DD-r²SCAN gives the fluorine-fluorine pair (F_C–F_i) in 4H-carborundum in P63mc (quasi-cubic C site, spin moment 0 μB in charge state +2 and 1 μB in charge state +1) an E(2+/+) - E_VBM of 2.51 eV and an E_CBM - E(2+/+) of 1.00 eV. dielectric-dependent range-separated hybrid r²SCAN predicts that OH on Se's site in free-standing monolayer GeSe (puckered) (remark: such values missed their lab check) has an E(+/-) - E_VBM of 1.17 eV, an E_CBM - E(+/-) of 1.48 eV and a vacuum-referenced (+1/-1) charge transition level of -4.34 eV. HISS predicts that aluminum-site magnesium (MgAl) in rhombohedral lanthanum aluminum oxide in R-3c (net magnetization 3 μB (q = +2), 2 μB (q = +1)) (remark: this method missed its lab check) has an E(2+/+) - E_VBM of 0.45 eV and an E_CBM - E(2+/+) of 5.71 eV. DD-RSH-CAM + a hydrogenic model with r²SCAN's band mass gives germanium-site potassium (KGe) in Ge4Se3S in P-1 (ordered alloy, host site 2i (neighbors: 1 × S, 2 × Se, ⟨d⟩ = 2.53 Å)) (remark: this method missed its lab check) an acceptor ionization energy (0/-) of 0.04 eV and an E_CBM - E(0/-) of 1.37 eV. r2SCAN predicts that Si on Ga's site next to a vacancy of In in InGaZnO4 in P2/m (with its cations ordered, on the In site with 6 O neighbours at a mean 2.19 Å, net spin 2 μB at charge +2 and 1 μB at charge +1) (remark: the same atoms are lower as another defect; this method missed its lab check) has an E(2+/+) - E_VBM of 0.13 eV and an E_CBM - E(2+/+) of 1.66 eV. r²SCAN+rVV10 + SOC gives an adatom of Al on free-standing puckered monolayer SnSe (remark: one charge is never the lowest in HSE06 (negative U); such values missed their lab check) an E(+/0) - E_VBM of 1.01 eV, a donor ionization energy (+/0) of 0.29 eV, a vacuum-referenced (+1/0) charge transition level of -3.63 eV, an acceptor ionization energy (0/-) of 1.14 eV, an E_CBM - E(0/-) of 0.16 eV and a vacuum-referenced (0/-1) charge transition level of -3.51 eV. r2SCAN gives the gallium-vacancy pair (GaAl–VN) in w-aluminium nitride (total spin moment of 0 μB in the -1 charge state and 1 μB in the -2 charge state, with a metastable structure in the -1 charge state) (remark: this method missed its lab check) an E(-/2-) - E_VBM of 4.50 eV and an E_CBM - E(-/2-) of 0.41 eV. HSE06 + a hydrogenic model with r²SCAN's band mass predicts that zinc-site gadolinium (GdZn) in zinc-blende ZnSe (remark: the host's gap may be too narrow; this method missed its lab check; 4f levels left out) has an E(+/0) - E_VBM of 2.40 eV and a donor ionization energy (+/0) of 0.02 eV. r2SCAN predicts that Cl on O's site next to Mg on Zr's site in monoclinic ZrO2 in P21/c (in its lowest form at each charge) (remark: one charge would lose its carrier to a band; not checked against measurements) has an E(-/2-) - E_VBM of 4.34 eV, a pressure coefficient of the (-1/-2) charge transition level with respect to the valence band edge of 17 meV/GPa and a d[EC − ε(-1/-2)]/dP of -16 meV/GPa. HSE06 predicts that the indium-vacancy pair (InZn–VZn) in wurtzite zinc(II) oxide in P63mc (net magnetization 2 μB (q = +1), 1 μB (q = 0)) has an E(+/0) - E_VBM of 0.44 eV and a donor ionization energy (+/0) of 2.10 eV. HSE06 predicts that magnesium-site palladium (PdMg) in rock-salt magnesia (net magnetization 2 μB (q = 0), 1 μB (q = -1)) has an acceptor ionization energy (0/-) of 4.25 eV and an E_CBM - E(0/-) of 2.29 eV. r²SCAN with HSE06 band edges gives iron at an interstitial site (Fe_i) in CuAu-ordered GaAlAs2 (ordered phase of the alloy) (remark: a lower state may be missing; less sure for a partly filled d or f shell; a charge may not be stable) an E(2+/+) - E_VBM of 0.23 eV and an E_CBM - E(2+/+) of 1.62 eV. HSE06 on r²SCAN geometries predicts that amorphous SiO2 (densified) containing one interstitial La atom (most stable site in each amorphous cell, cell-averaged) (remark: not checked against measurements; the glass is a bond-switching model; charge or spin leaves the guest in some cells) has an E(+/0) - E_VBM of 6.03 eV. HSE06 gives Pd on Y's site in YAG (Y3Al5O12) in Ia-3d (remark: less sure for a partly filled d or f shell; the host's gap may be too narrow) an E(+/0) - E_VBM of 1.28 eV, a donor ionization energy (+/0) of 5.00 eV, an acceptor ionization energy (0/-) of 2.34 eV, an E_CBM - E(0/-) of 3.95 eV, an E(-/2-) - E_VBM of 4.04 eV and an E_CBM - E(-/2-) of 2.24 eV. HISS predicts that an oxygen divacancy (VO–VO) in monoclinic hafnium dioxide (3-fold Hf-coordinated O site (mean distance 2.08 Å) and 3-fold Hf-coordinated O site (mean distance 2.08 Å), total magnetic moment 1 μB for q = +3 and 0 μB for q = +2) (remark: the pair isn't bound at some charges; this method missed its lab check) has an E(3+/2+) - E_VBM of 3.91 eV and an E_CBM - E(3+/2+) of 2.67 eV. r2SCAN predicts that the hafnium-hafnium pair (HfAl–HfAl) in θ-aluminium oxide (most favourable atomic arrangement for each defect charge) (remark: the pair may not be bound; its two charges lie on unlike sites or axes; not checked against measurements) has an E(2+/+) - E_VBM of 3.85 eV, a pressure coefficient of the (+2/+1) charge transition level with respect to the valence band edge of 3 meV/GPa and a d[EC − ε(+2/+1)]/dP of 41 meV/GPa. HSE06 gives Mg on C's site next to a vacancy of C in C in Fd-3m (net spin 1 μB at charge +1 and 0 μB at charge 0) (remark: the spin is unsure; may be a broken-symmetry spin state) an E(+/0) - E_VBM of 0.37 eV and a donor ionization energy (+/0) of 4.93 eV. HSE06 predicts that silicon-site technetium (TcSi) in β-trisilicon tetranitride (total spin moment of 1 μB in the -2 charge state and 0 μB in the -3 charge state, with a metastable structure in the -2 charge state) (remark: one charge is never the lowest (negative U)) has an E(2-/3-) - E_VBM of 3.38 eV and an E_CBM - E(2-/3-) of 2.39 eV. DD-PBE0 on r²SCAN geometries predicts that an extra Ni atom in organosilicate glass (SiCOH) with one methyl group to each Si (most stable site in each amorphous cell, cell-averaged) (remark: not checked against measurements; the glass is a bond-switching model) has an E(2+/+) - E_VBM of 3.27 eV and an E(+/-) - E_VBM of 6.58 eV. r²SCAN with HSE06 band edges gives gallium-site iridium (IrGa) in Ga3AlP4 in P-43m (ordered phase of the alloy) (remark: spin-orbit coupling matters here, and is left out; less sure for a partly filled d or f shell; a lower state may be missing) an E(+/0) - E_VBM of 0.78 eV, a donor ionization energy (+/0) of 1.51 eV, an acceptor ionization energy (0/-) of 1.34 eV and an E_CBM - E(0/-) of 0.94 eV. HSE06 gives zinc-site lead (PbZn) in zinc telluride in F-43m (remark: spin-orbit coupling matters here, and is left out; a charge may not be stable) an E(2+/+) - E_VBM of 0.17 eV and an E_CBM - E(2+/+) of 2.16 eV. HSE06 gives aluminum-site zirconium (ZrAl) in Al4Sb3As in P-43m (ordered phase of the alloy) (remark: spin-orbit coupling matters here, and is left out; less sure for a partly filled d or f shell; this method missed its lab check) an E(+/0) - E_VBM of 0.85 eV and a donor ionization energy (+/0) of 0.57 eV. r²SCAN with HSE06 band edges predicts that gold at an interstitial site (Au_i) in lead zirconate titanate 50/50 in R3m (remark: a lower state may be missing; spin-orbit coupling matters here, and is left out; less sure for a partly filled d or f shell; an unsure finite-size correction; the host's gap is unsure) has an E(5+/3+) - E_VBM of 0.63 eV and an E_CBM - E(5+/3+) of 3.25 eV. DD-r²SCAN predicts that the lithium-hydrogen pair (Li_Ga–H_i) in wurtzite gallium(III) nitride (most favourable atomic arrangement for each defect charge) (remark: not checked against measurements) has an E(+/0) - E_VBM of 0.36 eV, a pressure coefficient of the (+1/0) charge transition level with respect to the valence band edge of -9 meV/GPa and a d[EC − ε(+1/0)]/dP of 47 meV/GPa.